- monoclinic Mg2GaAl2 [P2/m]: PBEsol energy of formation 0.0 eV per atom
- monoclinic Pd8SbSe2 [C2/m]: r2SCAN+SOC (remark: doubtful: it includes the strain energy of another functional's geometry) energy of formation -0.3 eV per atom
- tetragonal CaMgMo2O8 [P422]: SCAN+rVV10 energy of formation -2.6 eV per atom
- monoclinic RbAgHgSe2 [C2/m]: r2SCAN+D4 (remark: doubtful: it includes the strain energy of another functional's geometry) energy of formation -0.6 eV per atom
- rhombohedral Sc4IrCo2 [R-3m]: optPBE-vdW (remark: doubtful: it includes the strain energy of another functional's geometry) energy of formation -0.5 eV per atom
- trigonal YLuN2 [P-3m1]: SCAN (remark: doubtful: it includes the strain energy of another functional's geometry) energy of formation -2.0 eV per atom
- orthorhombic Ga4Se3S [Pmc21]: r2SCAN+D4 energy of formation -0.7 eV per atom
- trigonal Ti3Pt2NiGe3 [P3m1]: r²SCAN energy of formation -0.9 eV per atom
- rhombohedral CoNi2Sn4 [R-3m]: r²SCAN energy of formation -0.1 eV per atom
- monoclinic In3P2As [Pm]: mBEEF (remark: doubtful: it includes the strain energy of another functional's geometry) energy of formation -0.3 eV per atom
- tetragonal Ta4Mo3WN4 [I4mm]: WC (remark: doubtful: it includes the strain energy of another functional's geometry) energy of formation -1.0 eV per atom
- orthorhombic La2CoPtGe4 [Amm2]: PBEsol energy of formation -0.9 eV per atom
- cubic Hf3ZrMn4Rh4Ge4 [P-43m]: SOGGA11 (remark: doubtful: it includes the strain energy of another functional's geometry) energy of formation -0.6 eV per atom
- monoclinic Mo4As3P [Pm]: optPBE-vdW energy of formation -0.3 eV per atom
- orthorhombic Ta5Ge [Cmmm]: PET-OMat-S (machine-learned potential) energy of formation -0.1 eV per atom
- orthorhombic Ti3Pt2NiSi3 [Imm2]: PBEsol energy of formation -0.9 eV per atom